DFT results

## substrate-free film of 6 cation layers cut parallel to (0001) from a wurtzite-type GaN crystal (P63mc), 2×2 in-plane supercell, A = 35 Å², 2 OH⁻ added to the positive termination and an equal number of H⁺ to the negative one
r²SCAN+rVV10 results
remark: not checked against measurements
⟨M–N⟩ bond length of 3-coordinated N at the negative polar (P⁻) termination: 1.86 Å
⟨q_Bader⟩ of N bound to 3 cations at the P− face: -1.56 e
mean bond distance to the cations for 3-coordinate NH on the negatively polarised face: 1.95 Å
mean net charge from Bader analysis of NH with 3 cation neighbours on the polarisation's negative face: -1.08 e